formula & space group & functional & effective mass mn* for electrons 3° away from the a axis [m₀] & electron effective mass along the b axis [m₀] \\
\hline
monoclinic Cs3Ce2BiSe6 & C2/m, monoclinic & r²SCAN+rVV10 & 23 & 26 \\